DFT results

Ti2Pt3Zn2 in R-3m | DFT-LDA | calculated band gap Eg 0.00 eV
ordered In0.25Al0.375Ga0.375Te0.5S0.5 in Cm | r2SCAN+D3(BJ) | calculated band gap Eg 0.24 eV
Ag8Cu in R-3, (0001) surface, 6.9 Å film | GGA-PBEsol | calculated band gap Eg 0.00 eV
SrSbH in P1 | GGA-PBEsol | calculated band gap Eg 0.00 eV
SrZrPd2 in P4/mmm | DFT-LDA | calculated band gap Eg 0.00 eV
Sc5SeS5 in P-1, (010) surface, 16.4 Å film | HSE | calculated band gap Eg 0.00 eV
CsKTeCl4I2 in I-4m2 | HSE | calculated band gap Eg 2.24 eV
Co5NiGa6, (010) film, about 12 Å thick ({110} on the underlying cubic axes), with Fe for the outermost Co | r²SCAN | calculated band gap Eg 0.00 eV
D019 Ti3Sn in P63/mmc, (10-11) surface, 3.4 Å film | HSE | calculated band gap Eg 0.00 eV
GdDyV2O8 in I-4m2 | r²SCAN (remark: doubtful) | calculated band gap Eg 0.75 eV
Ca4Mg in P-421c, (110) surface, 5.0 Å thick | r²SCAN | calculated band gap Eg 0.00 eV
La2Ni3PtSi3Ge in P-4m2 | HSE | calculated band gap Eg 0.00 eV
Ta2RuPt in I4/mmm, (100) surface, 8.1 Å thick | HSE | calculated band gap Eg 0.00 eV
Pd4AuCu, (110) film, thickness ≈ 12 Å | GGA-PBEsol | calculated band gap Eg 0.00 eV
HfNiBi in Pmma | HSE06+D3(BJ) | calculated band gap Eg 0.00 eV
W2CoNi in C2/m, (010) surface, 5.5 Å thick | GGA-PBEsol | calculated band gap Eg 0.00 eV
Ca2ZnGa6 in C2/m, (110) surface, 10.1 Å thick | HSE | calculated band gap Eg 0.00 eV
YAu2Ga2 in I4/mmm, (100) surface, 6.0 Å thick | rMS-RPBEl | calculated band gap Eg 0.00 eV
Cd2HgSSe2 in P3m1, (11-20) surface, 4.3 Å film | r²SCAN | calculated band gap Eg 1.99 eV
Ca3La4, (101) film, t_film ≈ 11 Å, surface ∥ parent {771}_cubic, outermost Ca → Li | HSE | calculated band gap Eg 0.00 eV
Ta5WMo6 in Immm | HSE | calculated band gap Eg 0.00 eV
NaTlS2 in C2/m | WC | calculated band gap Eg 0.74 eV
ordered Al0.25Ga0.75SF in P3m1 | HSE06+D3 | calculated band gap Eg 4.84 eV
Ti2Ag5 in I4/mmm, (110) surface, 6.1 Å film | WC | calculated band gap Eg 0.00 eV